{"compound": "Ag2CuSiTe4", "space_group": "I-42m", "system": "+1% uniaxial strain along [001]", "method": "hybrid DFT (HSE06)", "volume per atom [Å³ per atom]": 28.9}
{"compound": "HfPt₆Si₄", "space_group": "P6̄m2", "method": "DFT-PBEsol", "volume per atom [Å³ per atom]": 15.1}
{"compound": "TiSi₄C₅", "space_group": "I4̄", "method": "PET-OMAD-S (machine-learned potential)", "volume per atom [Å³ per atom]": 10.9}
{"compound": "NH₄I", "space_group": "Imm2", "method": "DFT (r2SCAN)", "volume per atom [Å³ per atom]": 16.1}